According to DFT (PBE), Rb4ZrSe4 (P-43m, #215) ((110) in-plane biaxial strain of +2%, no out-of-plane cell relaxation) has a calculated Eg (direct) of 2.542 eV.
According to r2SCAN meta-GGA, ordered Sc0.75In0.25N (R-3m, #166) (-1.5% [1-100] uniaxial strain) has a calculated Eg (direct) of 1.978 eV.
According to r2SCAN+D4, ordered In0.25Ga0.75Te0.25Se0.75 (P3m1, #156) (+3% [11-20] uniaxial strain, lateral dimensions fixed) has a calculated Eg (direct) of 0.151 eV.
In the lab, unstrained LiTaO3 (R3c) shows a smallest direct gap of 4.9 eV (298 K). According to r2SCAN+rVV10, ilmenite-type lithium tantalate (R-3, #148) (shear strain of +1.8% between the [11-20] and [0001] directions) has a calculated Eg (direct) of 4.942 eV.
According to HSEsol, GeSi2C3 (P63mc, #186) has a calculated Eg (direct) of 4.190 eV.
At the HSE06@PBE level, scheelite-type hafnium orthosilicate shows a calculated Eg (direct) of 7.079 eV.
According to HSE06@PBE, CaMg2As2 (P-3m1, #164) (ε_biax = -0.8% in the (0001) plane) has a calculated Eg (direct) of 2.523 eV.
According to AM05, HfZr2O6 (C2) (+2.4% uniaxial strain along [100]) has a calculated Eg (direct) of 4.838 eV.